DFT results

HSE run on SrAsH (R3m), H_i[0] defect, supercell of 36 atoms finished: computed largest energy gap near the Fermi level = 0.876 eV, computed energy of the lowest unoccupied state relative to the highest occupied state = 0.000 eV
HSE run on ZrSn3Se8 (P-1), Cl_Se defect (site 1 of 4), on 1 of 16 sublattice sites (remark: doubtful: it includes the strain energy of another functional's geometry) finished: energy of substitution = -1.0 eV
HSE03 run on Mg4La2PtAg (Amm2), V_La[0] defect (next to 3 Ag and 10 Mg), supercell of 32 atoms finished: density of states within about 0.4 eV of the Fermi energy = 0.521 states/eV per atom
HISS+SOC run on CdZn4S3Te2(010) (Imm2), 6.1 Å thick finished: E_vac − E_VBM = 5.5 eV
GGA-PBEsol run on ZrAuAl (F-43m) finished: bulk modulus K = 128 GPa
PBEsol+SOC run on MnIr3 (P6_3/mmc) (remark: not the ground state) finished: computed band gap = 0.0 eV
r²SCAN run on NiAs-type IrSn (P6_3/mmc), Sb_Ir defect, dopant: Sb, 16.7% finished: density of states within about 0.4 eV of the Fermi energy = 0.458 states/eV per atom
HSE run on ScHf2Zn9, (100) film, about 8 Å thick (on the ordered crystal's own axes), with Hg for the outermost Zn finished: computed band gap = 0.0 eV